MgAg2Sn (P4/mmm) was studied in HSE, where its calculated electronic band gap equals 0.00 eV. Cs3PuO4(OH)2·3H2O (C2/c) was studied in HSE, where its calculated electronic band gap equals 3.83 eV. delta′-SrSiO3 (P21/c) was studied in HSE, where its calculated electronic band gap equals 6.51 eV. monoclinic GePt₂Sr₂ (C2/c) was studied in HSE, where its calculated electronic band gap equals 0.00 eV. orthorhombic Ag₂AsSbSe₄ (Imma) was studied in HSE, where its calculated electronic band gap equals 0.00 eV. rhombohedral I₆K₂MnPb (R-3) was studied in HSE, where its calculated electronic band gap equals 3.15 eV. monoclinic CeF₈V₂ (C2/m) was studied in HSE, where its calculated electronic band gap equals 0.00 eV. Within r²SCAN+rVV10, orthorhombic AsCl₃ (butter of arsenic) (P2₁2₁2₁) is found to have a calculated electronic band gap of 4.10 eV. Pb2NpS4 (Pbam) was studied in HSE, where its calculated electronic band gap equals 1.46 eV. Within r²SCAN, tetragonal Ga₅LaRh (P4/mmm) is found to have a calculated electronic band gap of 0.00 eV. Within HSE, orthorhombic Br₅Cs₂RbSr (Immm) is found to have a calculated electronic band gap of 4.82 eV. C9H12N2O (P21) was studied in r²SCAN+rVV10, where its calculated electronic band gap equals 3.06 eV. RbCu3O2 (P-3m1) was studied in HSE, where its calculated electronic band gap equals 2.75 eV. monoclinic Hg₂Li₃O₆Sb (C2/m) was studied in HSE, where its calculated electronic band gap equals 1.94 eV. Sc2TiCo2 (Immm) was studied in r²SCAN, where its calculated electronic band gap equals 0.00 eV. Y6Al3S14 (P3) was studied in HSE, where its calculated electronic band gap equals 0.00 eV.